{"formula": "clean (110) surface of molybdenum", "case": "one impact of a neutral 75 eV Ar atom, 0° off normal, aimed 0.1 Å from the uppermost Mo, initial line of flight 0.10 Å from top Mo and 1.47 Å from Mo at depth 2.1 Å, T_sub = 0 K, depth w.r.t. the uppermost host atom (+ below, − above)", "xc": "r2SCAN molecular dynamics", "remark": "one trajectory, not a mean", "kinetic energy carried by the projectile 22.6 fs into the trajectory [eV]": 11.72, "kinetic energy carried by the projectile 30.3 fs into the trajectory [eV]": 15.97, "kinetic energy carried by the projectile 37.5 fs into the trajectory [eV]": 16.42, "kinetic energy carried by the projectile 44.8 fs into the trajectory [eV]": 16.54, "kinetic energy carried by the projectile 52.1 fs into the trajectory [eV]": 16.55}